amorphous oxide with a metal composition of In:Ga:Zn = 1:2:1, Ga atom (bonded to 4 O; 3.13 Å from the defect) at an O vacancy (charge 0; the missing O was bonded to 1 In and 2 Ga; nearest metals Ga at 1.5 Å, Ga at 1.6 Å, In at 2.3 Å, Zn at 2.9 Å and Zn at 2.9 Å); DFT-r2SCAN (remark: not checked against measurements; a learned potential made the glass; with the core hole its sign may differ); Ga 1s binding energy shift in the initial-state approximation, relative to the Ga mean in the pristine film: -0.18 eV; change in the atom's initial-state Ga 1s binding energy on introducing the defect: 0.01 eV
β-Si3N4(0001) with 6.0 NH2 and 6.0 NH per nm², band of the antisymmetric Si-N stretch of NH bonded to two Si (one mode per cell) at the reacting site after the step N-H* + Si(nPr)(OMe)3 → N-Si(nPr)(OMe)2* + MeOH, 1.5 nm² cell; r²SCAN+rVV10 (remark: the product may have lower forms); mean bond distance of the stretching bonds: 1.713 Å; Cartesian interatomic force constant along the bond: 20.2 eV/Å²; fraction of the band's vibrational character from the assigned motion: 79 %